First-principles data

Formula & Case & Theory & Remark & ΔE_seg (reference: same defect in bulk Si, < 0 favors segregation) [eV] \\
\hline
diffusion of the pair of substitutional Ge and a vacancy on Si sites along the Σ19 (331)[1-10] symmetric tilt grain boundary in diamond-cubic Si & charge state 0 & HSE06 & not checked against measurements; not relaxed in its magnetic state & -1.13 \\